{"compound": "triclinic C16H10BrNO4", "space_group": "#2", "method": "r²SCAN+rVV10", "average C Bader charge [e]": 0.13, "average H Bader charge [e]": 0.09, "average O Bader charge [e]": -0.84, "average N Bader charge [e]": 0.37, "average Br Bader charge [e]": -0.03}
{"compound": "monoclinic C18H14Cl2CoN4", "space_group": "#7", "method": "r²SCAN+rVV10", "average Co Bader charge [e]": 1.21, "average C Bader charge [e]": 0.12, "average N Bader charge [e]": -0.87, "average H Bader charge [e]": 0.10, "average Cl Bader charge [e]": -0.69}
{"compound": "monoclinic C5H7N5O2S", "space_group": "#14", "method": "r²SCAN+rVV10", "average C Bader charge [e]": 0.36, "average H Bader charge [e]": 0.06, "average O Bader charge [e]": -1.36, "average N Bader charge [e]": -0.63, "average S Bader charge [e]": 3.63}
{"compound": "monoclinic Zn3Ni2Mn4O12", "space_group": "#15", "method": "r²SCAN+U", "average Zn Bader charge [e]": 1.35, "average Ni Bader charge [e]": 1.32, "average Mn Bader charge [e]": 1.92, "average O Bader charge [e]": -1.20}
{"compound": "monoclinic Hf2ZrBi", "space_group": "#11", "method": "DFT (r2SCAN)", "average Hf Bader charge [e]": 0.29, "average Zr Bader charge [e]": 1.08, "average Bi Bader charge [e]": -1.66}
{"compound": "monoclinic Nb8W2Mo", "space_group": "#12", "method": "DFT (r2SCAN)", "average Nb Bader charge [e]": 0.31, "average W Bader charge [e]": -0.90, "average Mo Bader charge [e]": -0.69}
{"compound": "orthorhombic TlCeCdTe3", "space_group": "#63", "method": "r²SCAN+rVV10", "average Tl Bader charge [e]": 0.53, "average Ce Bader charge [e]": 1.68, "average Cd Bader charge [e]": 0.44, "average Te Bader charge [e]": -0.89}
{"compound": "Ag5In3", "space_group": "C2/c", "method": "DFT (r2SCAN)", "average Ag Bader charge [e]": -0.17, "average In Bader charge [e]": 0.28}
{"compound": "ScZr2Co2", "space_group": "P4/mbm", "method": "DFT (r2SCAN)", "average Sc Bader charge [e]": 1.18, "average Zr Bader charge [e]": 1.12, "average Co Bader charge [e]": -1.72}
{"compound": "monoclinic NaH3Se2O6", "space_group": "#14", "method": "DFT (r2SCAN)", "average Na Bader charge [e]": 0.90, "average H Bader charge [e]": 0.65, "average Se Bader charge [e]": 2.08, "average O Bader charge [e]": -1.17}
{"compound": "Ca8In2Al", "space_group": "Immm", "method": "DFT (r2SCAN)", "average Ca Bader charge [e]": 1.19, "average In Bader charge [e]": -3.13, "average Al Bader charge [e]": -3.24}
{"compound": "rhombohedral Gd3Pt4", "space_group": "#148", "method": "DFT (r2SCAN)", "average Gd Bader charge [e]": 1.65, "average Pt Bader charge [e]": -1.24}
{"compound": "tetragonal Sc2HfCu", "space_group": "#123", "method": "DFT (r2SCAN)", "average Sc Bader charge [e]": 1.30, "average Hf Bader charge [e]": -1.05, "average Cu Bader charge [e]": -1.55}
{"compound": "monoclinic HfPd8Ga2", "space_group": "#12", "method": "DFT (r2SCAN)", "average Hf Bader charge [e]": 1.87, "average Pd Bader charge [e]": -0.40, "average Ga Bader charge [e]": 0.66}
{"compound": "tetragonal AlZrSbO6", "space_group": "#102", "method": "DFT (r2SCAN)", "average Al Bader charge [e]": 2.60, "average Zr Bader charge [e]": 2.73, "average Sb Bader charge [e]": 3.10, "average O Bader charge [e]": -1.41}
{"compound": "triclinic C8H20Cl2CoN4O4", "space_group": "#2", "method": "r²SCAN+rVV10", "average N Bader charge [e]": -0.73, "average H Bader charge [e]": 0.18, "average Co Bader charge [e]": 1.30, "average C Bader charge [e]": 0.31, "average O Bader charge [e]": -0.77, "average Cl Bader charge [e]": -0.71}